{"compound": "copper (Cu)", "space_group": "Fm-3m", "system": "vacancy-assisted Ru migration, replacing copper, with a copper-site vacancy as its partner", "method": "PBEsol on r²SCAN geometries", "magnetic moment of Ru at the transition state [μB]": 0.0}
{"compound": "Rh", "space_group": "Fm-3m", "system": "Ru migration by the vacancy mechanism, on Rh's site, paired with a vacancy of Rh", "method": "PBEsol on r²SCAN geometries", "magnetic moment of Ru at the transition state [μB]": 0.0}
{"compound": "Ti2N", "space_group": "P42/mnm", "system": "Ru on Ti's site", "method": "r2SCAN", "local magnetic moment on Ru [μB]": 0.0, "defect relaxation volume [Å^3]": -2.1, "d_min(Ru-N) [angstrom]": 2.04}